Calculated properties

- reaction 27/2 NiSi2(s) + Ni(dmap)2(g) → 1/2 Si3N4(s) + 29/2 NiSi(s) + SiO2(s) + 10 SiC(s) + 12 H2(g), dmap: 1-dimethylamino-2-propoxide: rev-vdW-DF2 (remark: this method missed its lab check, putting depositions too far uphill) reaction energy without zero-point or thermal corrections -12.47 eV, free energy change of the reaction at 200 °C, 1 bar of each gas -20.58 eV, free energy change of the reaction at 300 °C, 1 bar of each gas -21.72 eV, free energy change of the reaction at 400 °C, 1 bar of each gas -22.88 eV
- Ge dangling bond (backed by two Ge and one O) with P in place of the Ge near the interface of SiO2 on Ge(001), z = 0.6 Å into Ge, with z = 0 at interface 1: HISS (remark: one site in one model; shallow levels aren't counted) stable defect charge state q from VBM to CBM of Ge 0.00 e
- gas-phase dissociative electron attachment e⁻ + Hf(NH2)2(NMe2) → Hf(NH2)(NMe2)⁻ + NH2: PBE0-D3(BJ)//ωB97X-D3(BJ) (remark: not checked against measurements) thermochemical threshold at 0 K 4.18 eV
- Se-site-doped 2H-MoSe2 (P63/mmc) with an atomic ratio As/(Se + As) of 2.08% (6.7×10²⁰ cm⁻³), bulk layered material, ordered neutral dopants, lattice constants fixed at pristine r2SCAN+rVV10 values, SOC neglected: LAK on r2SCAN+rVV10 geometries (remark: not checked against measurements) distance of the Fermi level below the top of the valence band when as many holes are added to the undoped host's rigid bands 0.292 eV, DOS at the Fermi level in the rigid-band approximation (undoped host, same hole density) 3.9e+21 per eV per cm³